{"compound": "Sn₂VO₃(BO₃)", "space_group": "P1̄, triclinic", "method": "r²SCAN+rVV10", "theoretical lowest direct bandgap [eV]": 0.10}
{"compound": "Mn₃Al₅", "space_group": "I4̄2d, tetragonal", "method": "r²SCAN", "mass per unit volume [g/cm³]": 4.39, "energy above the lowest-energy combination of other phases [meV atom⁻¹]": 21, "cohesive energy [eV per atom]": 3.72, "N(E_F) [per eV per atom]": 0.32}